formula & symmetry & case & theory & remark & result \\
\hline
NaTl-type LiZn(111) & - & slab thickness = 7.0 Å & GGA-PBE & doubtful & DOS within ~0.2 eV of E_F 0.342 states/eV per atom \\
γ′-TaCo3(111) & - & slab thickness = 8.3 Å & LDA (VWN) & - & DOS within ~0.2 eV of E_F 1.603 states/eV per atom \\
CoNiGeSi(001) & P21 & slab thickness = 9.0 Å & GGA-PBE & - & DOS within ~0.2 eV of E_F 0.654 states/eV per atom \\
ZrCuSiP & P4/nmm & - & r2SCAN meta-GGA & - & DOS within ~0.2 eV of E_F 0.149 states/eV per atom \\
NbVN2(11-20) & P-6m2 & slab thickness = 5.7 Å & GGA-PBEsol & - & DOS within ~0.2 eV of E_F 0.831 states/eV per atom \\
WVO4 & Cmmm & - & WC & - & DOS within ~0.2 eV of E_F 0.459 states/eV per atom; electron spin polarization in an energy window around E_F 56.57 %; largest atomic spin magnetic moment 1.637 Bohr magnetons \\
ordered TiSi0.5Ge0.5 & - & slab cut parallel to the (100) plane, ~7 Å thick, indexed on the ordered crystal's axes, outermost Ti replaced by Pt & r2SCAN meta-GGA & - & DOS within ~0.2 eV of E_F 0.634 states/eV per atom \\
C40 niobium disilicide(0001) & - & slab thickness = 6.6 Å & GGA-PBEsol & - & DOS within ~0.2 eV of E_F 0.889 states/eV per atom \\
VW2(001) & Fmmm & slab thickness = 6.5 Å & GGA-PBEsol & - & DOS within ~0.2 eV of E_F 1.050 states/eV per atom \\
PtCoSi4 & R-3m & (11-20) surface, 7.7 Å film & rev-vdW-DF2 & - & DOS within ~0.2 eV of E_F 0.416 states/eV per atom \\
CoNiSi2(001) & P21 & slab thickness = 8.9 Å & GGA-PBEsol & - & DOS within ~0.2 eV of E_F 0.493 states/eV per atom \\
MoReS4 & Cm & two-dimensional (2D) nanosheet, 2-layer-thick film & GGA-PBEsol & - & DOS within ~0.2 eV of E_F 0.455 states/eV per atom \\
MoTe2 & P21/m & sheet, 2 layers & PBE+rVV10L & - & DOS within ~0.2 eV of E_F 0.320 states/eV per atom \\
AlCu(11-20) & P-6m2 & slab thickness = 7.0 Å & GGA-PBE & - & DOS within ~0.2 eV of E_F 0.313 states/eV per atom \\
Hf2Ge & - & slab cut parallel to the (101) plane, roughly 8 Å in thickness, outermost Hf sites occupied by Al & GGA-PBEsol & - & DOS within ~0.2 eV of E_F 0.415 states/eV per atom \\
W5Mo(010) & Cmmm & slab thickness = 4.5 Å & DFT-LDA & - & DOS within ~0.2 eV of E_F 0.984 states/eV per atom \\